Calculated properties

[WC] Ba3Hf3Al2 in #115, under 6 GPa pressure: calculated band gap = 0.0 eV
[PBE] HfCo2GeSi4 in #6: calculated band gap = 0.0 eV
[HSE06] GeCrTe3, sheet (remark: doubtful: the step to a band edge, which was taken from another method's bands, may not hold here): calculated band gap = 0.9 eV
[r²SCANh] NbSbO5 in Cc: calculated band gap = 3.4 eV